Within PBEsol+D3(BJ), a (110) film of indium antimonide (approximately 14 Å thick, with P on the outermost Sb sites) is found to have a calculated minimum direct band gap of 0.404 eV.
Within PBE, the (10-10) face of 2H-silicon carbide in P63mc (16.1 Å slab, dangling bonds saturated with H) is found to have a calculated minimum direct band gap of 2.872 eV. Experiment gives bulk SiC (3C, F-43m) a smallest direct gap of 6.0 eV (298 K).
Within LDA, a sheet of InGaSe2 in R3m (4L) is found to have a calculated minimum direct band gap of 0.490 eV.
Ba2Si in Fm-3m was studied in r²SCAN, where its calculated minimum direct band gap equals 0.183 eV.